DFT results

compound  symmetry  case  theory  theoretical widest gap in the density of states around E_F [eV]  theoretical E_LUMO − E_HOMO [eV]
TlNaCs2F6  Fm-3m  Si-on-Tl substitution, 1-in-4 replacement  HSE06  5.140  0.000